1. HfNb2WSi2 in Fmm2, No. 42: DFT (r2SCAN) average DOS within approximately ±0.4 eV of the Fermi level 0.613 states/eV per atom, Voigt–Reuss–Hill shear modulus 109.9 GPa, VRH-averaged elastic modulus E 279.5 GPa, Voigt-Reuss-Hill Poisson ratio ν_VRH 0.272, aggregate compressional wave velocity V_P 5.841 km s⁻¹, aggregate shear-wave velocity V_S 3.269 km s⁻¹